{"compound": "TiMg2O3", "space_group": "P6_3/mmc, no. 194", "system": "temperature: 300", "method": "DFT (PBEsol)", "lattice thermal conductivity along the most conductive direction at 300 K from the Boltzmann transport equation with PBEsol [W/m-K]": 45.03, "PBEsol-BTE mean phonon thermal conductivity at 300 K neglecting phonon-isotope scattering [W/m-K]": 45.82, "τ_4ph⁻¹/τ_tot⁻¹ of heat-carrying modes (300 K, BTE, PBEsol) [%]": 7.4, "MFP above which phonons contribute half of κL at 300 K from the Boltzmann transport equation with PBEsol [nm]": 28.4, "PBEsol lattice thermal conductivity κa at T = 300 K from the Peierls–Boltzmann equation [W/m-K]": 45.03, "κL along b at 300 K (BTE, PBEsol) [W/m-K]": 45.03}